thermal ALD of Ir on Ir(211) from Ir(C2H4)2Cp, then O2, then H2, doses: 10 Pa for 2 s then 100 Pa for 10 s then 100 Pa for 10 s, with 5 s purges
functional: a mean-field microkinetic model on rev-vdW-DF2 (worse than guessing on published processes)
remark: this model missed its lab check; every site acts as a step edge in the model; the precursor already loosens a ligand as it lands; the model has no sink for the precursor's carbon, so any that stays limits growth; the precursor may go on decomposing, so the real window may end far lower; the film may be impure; by-products leave only because the model's crowding weakens their binding; the window has gaps
T_low of the atomic layer deposition window, scanned from 50 to 400 °C: 50 °C

thermal ALD of Ru on Ru(10-11) from Ru(dmpd)2, then O2, then H2, doses: 10 Pa for 2 s then 100 Pa for 10 s then 100 Pa for 10 s, with 5 s purges, dmpd: 2,4-dimethylpentadienyl
functional: a mean-field microkinetic model on optB88-vdW//rev-vdW-DF2 (worse than guessing on published processes)
remark: this model missed its lab check; the model has no sink for the precursor's carbon, so any that stays limits growth; saturation is unsure, as dense layers rebuild the surface
T_low of the atomic layer deposition window, scanned from 50 to 400 °C: 75 °C